Computed values

Ag12 Au3 Cu1 in P4/mmm, palladium dopant on a silver site (site 1 of 5), 1 out of 24 by HSE06 => substitutional energy -0.42 eV
L10 AuCu in P4/mmm, tungsten dopant on a copper site, 1 out of 16 by rev-vdW-DF2 (remark: doubtful: it includes the strain energy of another functional's geometry) => substitutional energy 2.20 eV